Calculated properties

* AuGdSb (P6_3/mmc): r2SCAN density 10.54 g/cm3, E_compound − E_competing phases 2 meV atom⁻¹, cohesive energy 4.30 eV/atom, DOS at the Fermi level 0.04 per eV per atom
* BSZr2 MAX phase: r2SCAN density 5.65 g/cm3, E_compound − E_competing phases -50 meV atom⁻¹, cohesive energy 6.51 eV/atom, DOS at the Fermi level 0.40 per eV per atom
* ordered Hg0.8Cd0.2S (C2): r2SCAN density 6.74 g/cm3, cohesive energy 2.08 eV/atom
* BaK2P6 (P6/mcc): PBEsol density 2.75 g/cm3
* Ti6BiSb (Pm-3): r2SCAN density 7.01 g/cm3, E_compound − E_competing phases 3 meV atom⁻¹, cohesive energy 4.43 eV/atom, DOS at the Fermi level 0.58 per eV per atom
* K2O6RuTa (P4/mmm): r2SCAN density 6.20 g/cm3, cohesive energy 5.44 eV/atom
* BiNbO3Se (P2_1/m): PBE density 5.90 g/cm3, E_compound − E_competing phases 69 meV atom⁻¹, cohesive energy 5.37 eV/atom
* Ca5Sr4 (P-3m1): r²SCAN+rVV10 density 2.10 g/cm3, E_compound − E_competing phases 21 meV atom⁻¹, cohesive energy 2.08 eV/atom, DOS at the Fermi level 0.74 per eV per atom
* PRhSe (P2_13): r2SCAN density 7.15 g/cm3, E_compound − E_competing phases 15 meV atom⁻¹, cohesive energy 4.52 eV/atom; vs lab value: density = 7.26 g/cm³ (pyrite type, 298 K, ordered, X-ray density)
* Cl11I4Mn2Na11 (I-4m2): r²SCAN+U+rVV10 density 2.92 g/cm3
* bismuth nickelate (R3): r2SCAN density 9.19 g/cm3, E_compound − E_competing phases 32 meV atom⁻¹, cohesive energy 4.24 eV/atom
* Cl4Mn2O (P-1): r2SCAN density 2.97 g/cm3, E_compound − E_competing phases 88 meV atom⁻¹, cohesive energy 3.53 eV/atom
* Fe4LuSn (F-43m): r2SCAN density 9.14 g/cm3, cohesive energy 4.46 eV/atom, DOS at the Fermi level 0.70 per eV per atom
* HgPdS2 (C2/m): r²SCAN+rVV10 density 7.37 g/cm3, E_compound − E_competing phases 27 meV atom⁻¹, cohesive energy 3.16 eV/atom
* Al3FeRh4 (I4/mmm): r2SCAN density 8.61 g/cm3, E_compound − E_competing phases 2 meV atom⁻¹, cohesive energy 5.59 eV/atom, DOS at the Fermi level 0.24 per eV per atom
* InLaPd2 (P6_3/mmc): PBE density 8.62 g/cm3, E_compound − E_competing phases -21 meV atom⁻¹, cohesive energy 4.28 eV/atom, DOS at the Fermi level 0.53 per eV per atom
* LaNi2Zn (R-3m): r2SCAN density 8.25 g/cm3, cohesive energy 3.99 eV/atom, DOS at the Fermi level 0.51 per eV per atom
* ILaTe (P2_1/c): r²SCAN+rVV10 density 5.57 g/cm3, E_compound − E_competing phases 38 meV atom⁻¹, cohesive energy 4.53 eV/atom
* ScNiGa2 (Cmcm): r2SCAN density 6.60 g/cm3, E_compound − E_competing phases -49 meV atom⁻¹, cohesive energy 4.28 eV/atom, DOS at the Fermi level 0.37 per eV per atom
* N3Nb2 (Pnma): PBE density 7.51 g/cm3, E_compound − E_competing phases 51 meV atom⁻¹, cohesive energy 6.88 eV/atom, DOS at the Fermi level 0.27 per eV per atom
* CCo3Sc (P6_3/mmc): r2SCAN density 6.96 g/cm3, E_compound − E_competing phases 185 meV atom⁻¹, cohesive energy 5.23 eV/atom, DOS at the Fermi level 0.30 per eV per atom
* AuHgI3 (P2_1), NM calculation: r²SCAN+rVV10 density 7.05 g/cm3, cohesive energy 1.97 eV/atom
* CmHfTa3C5 (R3m): r2SCAN density 13.94 g/cm3, E_compound − E_competing phases -7 meV atom⁻¹, cohesive energy 7.92 eV/atom, DOS at the Fermi level 0.19 per eV per atom
* B6CeFe2 (Immm): r2SCAN density 6.44 g/cm3, E_compound − E_competing phases 19 meV atom⁻¹, cohesive energy 6.08 eV/atom, DOS at the Fermi level 0.29 per eV per atom